Computed values

substitutional platinum on an ruthenium site in a-Ru72B28, mean over sites by r2SCAN (remark: not checked against measurements; a learned potential made the glass; some hops differ from the host atom's; sites were chosen for an easy hop of the host's atom) → dopant–vacancy pair binding energy, adjacent Ru vacancy, positive if attractive 0.34 eV